Computed values

Compound  Symmetry  Case  Functional  Lowest zone-centre optic mode frequency (negative when imaginary) [cm-1]
NaBrF2  R-3m, #166  -  PET-MAD-S 1.6 (machine-learned potential)  -86.63
wurtzite mercury sulfide  P63mc, #186  -3.6% axial strain along [11-20] at fixed cross-section  PET-MAD-S 1.6 (machine-learned potential)  19.96